Within DFT-LDA, InScN2 (C2/m) (under biaxial strain of -0.5% in the (001) plane) is found to have a theoretical E_g of 1.4 eV.

Ni2Pt2GeSi3 (P4mm) (under biaxial strain of +2% in the (001) plane) was studied in DFT (PBE), where its theoretical E_g equals 0.0 eV.

InGaAlAs3 (Pmm2) was studied in HSE06 hybrid DFT, where its theoretical E_g equals 1.3 eV.

Within TPSS, VLiRb2S4 (Fddd) is found to have a theoretical E_g of 1.8 eV.

InBNP (R3m) was studied in DFT-LDA, where its theoretical E_g equals 0.0 eV.

Within r2SCAN+rVV10, ZrWSi2 (Pmmm) is found to have a theoretical E_g of 0.0 eV.

Nb3CN2 (Pmmn) (under biaxial strain of -3% in the (001) plane) was studied in WC, where its theoretical E_g equals 0.0 eV.

Within DFT (PBE), GePb5C2 (R3m) is found to have a theoretical E_g of 0.0 eV.

Within DFT (PBE), Ti3VSi2Ge2 (Pmmm) (-0.8% biaxial strain in the (001) plane) is found to have a theoretical E_g of 0.0 eV.

Experimentally, unstrained ZnO (zinc blende, F-43m) has a band gap of 3.27 eV. B3 zinc oxide (under biaxial strain of -4.5% in the (110) plane) was studied in LDA (VWN), where its theoretical E_g equals 0.6 eV.

As measured, BaTiO3 (P4mm) has a band gap of 3.2 eV (undoped). orthorhombic perovskite barium titanate (biaxially strained by -4.5% in the (010) plane, cell otherwise fixed) was studied in GW (G0W0 from PBE), where its theoretical E_g equals 3.8 eV.

Within r2SCAN+rVV10, inverse perovskite PbBa3O is found to have a theoretical E_g of 0.0 eV.

Within HSE06 hybrid DFT, Ga4AlP5 (R3m) (+6.75% shear strain between [11-20] and [1-100]) is found to have a theoretical E_g of 1.7 eV.

Within PBE0@PBE, AlGaIn2N4 (Pm) (under biaxial strain of +1% in the (010) plane) is found to have a theoretical E_g of 2.4 eV.

Experiment gives unstrained PtSb (B8_1, P63/mmc) a band gap of 0 eV (a metal, no gap). NiAs-type PtSb (P63/mmc) (biaxially strained by +2% in the (11-20) plane, cell otherwise fixed) was studied in DFT (PBE), where its theoretical E_g equals 0.0 eV.

When WO3 (P21/c) is measured, the band gap is 2.7 eV (indirect). monoclinic tungsten trioxide (P21/c) was studied in HSE06@PBE, where its theoretical E_g equals 2.8 eV.